Calculated properties

ZrIrSi2 (zirconium iridium silicide) (Pmn2_1) by PET-MAD-S 1.6 (machine-learned potential) -> mean atomic volume 15 Å³/atom
HfZrVN3 (Imm2), +2% biaxial strain in the (001) plane, other dimensions held by GGA-PBE -> computed bandgap 0.0 eV
Zr2Sn3Se10 (zirconium tin selenide) (C2/m), ε_biax = +3% in the (100) plane by PBE+D3(BJ) -> maximum distance from Se to its first-shell neighbors 2.786 Å, (100) out-of-plane strain -2.907 %
Pd-Fe compound PdFe (Pm-3m) by GGA-PBEsol (remark: not the ground state) -> ΔHf 0.1 eV atom⁻¹
TaNSe (P2_1/c), uniaxial strain ∥ [010]: +1.6%, transverse dimensions constant by r²SCAN -> average nearest-neighbor distance ⟨dNN⟩ 2.264 Å, shortest bond length from Se to its first coordination sphere 2.647 Å, maximum distance from Se to its first-shell neighbors 3.519 Å
ordered AlP0.8Sb0.2 (I-4) by GFN1-xTB (tight binding) -> elastic stiffness constant C44 44.44 GPa, νH 0.287, theoretical Vickers hardness (Hv, empirical model) 5.122 GPa, polycrystalline longitudinal elastic wave velocity vl 6.269 km/s, isotropic aggregate VS 3.425 km/s, elastic Debye temperature θD 406.8 K
Y2CdSe4 (yttrium cadmium selenide) (P3m1), P3m1-ordered, unlike-pair fraction 25% by GGA-PBEsol -> theoretical density 4.418 g/cm3, average nearest-neighbor distance ⟨dNN⟩ 2.641 Å, lattice parameter a 4.674 Å, c-axis length 24.08 Å
TaNbC2 (P-6m2), +1.6% biaxial strain in the (0001) plane, other dimensions held by PET-OMat-S (machine-learned potential) -> lowest zone-centre optic mode frequency (negative when imaginary) 180.1 cm-1